Calculated properties

Q: What does LDA give for ZrV₂C₂ in Immm?
A: The average volume per atom is 12 Å3/atom.

Q: What does r²SCAN+D3(BJ)-ATM give for AsSeBr in P2₁/m?
A: The formation energy per atom is -0.4 eV per atom.